Benchmark for UAsS (P4/nmm)

Density: calculated: DFT-PBEsol 10.01 g/cm³; DFT-r2SCAN 8.91 g/cm³; DFT-PBE 9.46 g/cm³; r2SCAN+rVV10 9.05 g/cm³ | expt.: 9.326 g/cm³ (PbFCl type, X-ray diffraction)